DFT results

* interstitial H in a stack of monoclinic HfO2(010) between TiN(001) electrodes with 7.5 more O per nm², 2.1 Å from the electrode's outer plane at interface 1, 9.4×10¹³ per cm²: DFT (r2SCAN) (remark: one site in one model; not checked against measurements) E_f(EF,electrode) relative to molecular H2 -0.40 eV
* C on O's site in a stack of amorphous SiO2 between Ru(0001) electrodes with 1.1 more O per nm², 9.2 Å from the electrode's outer plane at interface 1, in the amorphous SiO2, at a site bonded to 2 Si, 10.5×10¹³ per cm²: LAK (remark: one site in one model; includes a wider rearrangement of the stack; not checked against measurements) E^f(EF = EF,electrode) with atomic chemical potentials μ from graphite and molecular O2 7.68 eV
* N on O's site in a stack of orthorhombic Hf0.5Zr0.5O2 between W(001) electrodes with 6.0 more O per nm², 1.3 Å from the electrode's outer plane at interface 2, at a site bonded to 1 Hf + 2 W, 7.5×10¹³ per cm²: LAK (remark: one site in one model; not checked against measurements) E_f at the electrode's EF (N2 and O2 molecule references) 2.95 eV
* N on O's site in a stack of monoclinic ZrO2(010) between TiN(001) electrodes, 9.8 Å from the electrode's outer plane at interface 1, in the monoclinic ZrO2, at a site bonded to 3 Zr, 9.2×10¹³ per cm²: DFT (r2SCAN) (remark: one site in one model; not checked against measurements) E_f at the electrode's EF (N2 and O2 molecule references) 3.04 eV
* O vacancy in a stack of monoclinic HfO2(010) sandwiched between Mo(110) electrodes, with an excess of 5.6 O per nm², 9.4 angstrom from the electrode's outer atomic plane at interface no. 1, inside monoclinic HfO2, bonding partners 4 Hf, 9.4×10¹³ per square centimetre: DFT (r2SCAN) (remark: one site in one model; not checked against measurements) E_f(EF,electrode) relative to molecular O2 6.76 eV, ΔE(O at this site → O interstitial inside the metal electrode), negative if downhill 5.91 eV, O transfer energy from this site to the nearer interface (negative = favourable) 2.86 eV
* substitutional O_N in the TaN(001)-electrode/a-HfO2/TaN(001)-electrode stack, depth in electrode 4.5 Å (from interface 1), coordination 6 Ta, sheet density 8.0×10¹³ cm⁻²: DFT (r2SCAN) (remark: one site in one model; not checked against measurements) E_f at the electrode's EF (O2 and N2 molecule references) -0.89 eV
* interstitial O in a stack of amorphous SiO2 between TiN(001) electrodes with 1.7 more O per nm², 6.3 Å from the electrode's outer plane at interface 1, in the amorphous SiO2, 8.6×10¹³ per cm²: DFT (r2SCAN) (remark: one site in one model; a lone defect's would differ; only one void was searched; not checked against measurements) E_f(EF,electrode) relative to molecular O2 0.56 eV
* fluorine interstitial in an amorphous HfO2 capacitor stack with Pt(111) electrodes, d = 1.9 Å from the electrode's outermost plane, interface 1, 9.9×10¹³ cm^-2: hybrid DFT (HSE06) (remark: one site in one model; only metastable here; run without spin; not checked against measurements) E_f(EF,electrode) relative to molecular F2 -2.27 eV
* F on O's site in a stack of amorphous HfO2 and amorphous SiO2 between TiN(001) electrodes with 1.7 more O per nm², distance 2.1 Å to the electrode's outermost atomic plane, interface 1 with amorphous HfO2, bonds to 2 Hf + 1 Ti, 8.6×10¹³ cm⁻²: LAK (remark: one site in one model; not checked against measurements) E_f at the electrode's EF (F2 and O2 molecule references) 0.40 eV
* V_O defect in a stack of a-Al2O3 sandwiched between W(110) electrodes, within the amorphous Al2O3 layer, d = 5.8 Å from the electrode's outermost plane, interface 1, 4 Al neighbours, 8.8×10¹³ cm^-2: DFT (r2SCAN) (remark: one site in one model; not checked against measurements) E_f(EF,electrode) relative to molecular O2 6.80 eV, ΔE(O at this site → O interstitial inside the metal electrode), negative if downhill 7.11 eV
* interstitial O in a stack of amorphous HfO2 between Ru(0001) electrodes, 7.5 Å from the electrode's outer plane at interface 1, in the amorphous HfO2, 10.5×10¹³ per cm²: LAK (remark: one site in one model; includes another atom's leaving its site; includes a wider rearrangement of the stack; a lone defect's would differ; far spins add noise; only one void was searched; not checked against measurements) E_f(EF,electrode) relative to molecular O2 -3.48 eV
* Y replacing Hf in the Ti3AlC(001)/m-HfO2(001)/Ti3AlC(001) MIM stack, z = 2.9 Å from the electrode's outer plane, interface 1, 6 O coordination, 7.5×10¹³ cm⁻²: DFT (r2SCAN) (remark: one site in one model; not checked against measurements) formation energy at the electrode's Fermi level (against hcp Y and hcp Hf) -1.27 eV
* an O vacancy in a stack of amorphous SiO2 between TaN(001) electrodes with 4.0 more O per nm², 3.9 Å from the electrode's outer plane at interface 1, in the amorphous SiO2, at a site bonded to 2 Si, 8.0×10¹³ per cm²: hybrid DFT (HSE06) (remark: one site in one model; not checked against measurements) E_f(EF,electrode) relative to molecular O2 5.22 eV, O transfer energy from this site to the nearer interface (negative = favourable) 1.85 eV
* N on O's site in a stack of orthorhombic Hf0.5Zr0.5O2 between TiN(111) electrodes, 1.4 Å from the electrode's outer plane at interface 2, at a site bonded to 2 Hf + 3 Ti, 6.3×10¹³ per cm²: DFT (r2SCAN) (remark: one site in one model; not checked against measurements) E_f at the electrode's EF (N2 and O2 molecule references) 1.98 eV
* interstitial F in a stack of amorphous HfO2 sandwiched between W(110) electrodes, with an excess of 6.2 O per nm², d = 2.2 Å from the electrode's outermost plane, interface 1, 8.8×10¹³ cm^-2: DFT (r2SCAN) (remark: one site in one model; not checked against measurements) E_f(EF,electrode) relative to molecular F2 -4.18 eV
* an O vacancy in a stack of amorphous Al2O3 between Mo(110) electrodes, 3.3 Å from the electrode's outer plane at interface 2, in the amorphous Al2O3, at a site bonded to 3 Al, 8.9×10¹³ per cm²: LAK (remark: one site in one model; includes a wider rearrangement of the stack; not checked against measurements) E_f(EF,electrode) relative to molecular O2 5.93 eV, ΔE(O at this site → O interstitial inside the metal electrode), negative if downhill 5.25 eV, O transfer energy from this site to the nearer interface (negative = favourable) 2.10 eV